Si2GeO6 (C222, #21), +1% (001) biaxial strain | DFT (LDA) | me*: 0.54 m0
HfZrBr4Cl4 (P2, #3) | PBE+D3(BJ) (remark: doubtful) | me*: 4.52 m0
SnSc2Te4 (R-3m, #166) | rev-vdW-DF2 | me*: 1.00 m0
ordered BeI1.25Br0.75 (P1, #1), under 0.5 GPa | DFT (LDA) | me*: 0.44 m0
WSSe (Cm, #8), uniaxial [010] strain of +3% | GLLB-SC | me*: 0.50 m0
In3Ga4AlS8 (P3m1) | PBE+D3(BJ) | me*: 0.20 m0
Zn2InAl3O8 (R-3m), +2.4% shear strain between [1-100] and [0001] | PBE+D3(BJ) | me*: 0.30 m0
ZnSiN2 (R-3m) | GLLB-SC | me*: 0.45 m0